Computed values

Crystal & System & Theory & Remark & In 1s binding energy shift in the initial-state approximation, relative to the In mean in the pristine film [eV] & In 1s binding energy shift in the initial-state approximation, relative to the same atom without the defect [eV] \\
\hline
amorphous InGaZnO4 of low density (4.75 g/cm³) & In atom (neighbours O at 2.07, 2.09, 2.09, 2.11 and 2.26 Å; nearest metal Ga at 3.34 Å; 2.65 Å from the defect) at interstitial H (charge +1; as a hydroxyl; nearest metals In at 2.5 Å, In at 2.5 Å, Zn at 2.6 Å, In at 2.7 Å and In at 2.7 Å) & r²SCAN & not checked against measurements; a learned potential made the glass; without the cell's charged background, about 0.2 eV higher per unit of positive charge; with the core hole its sign may differ & 0.14 & 0.57 \\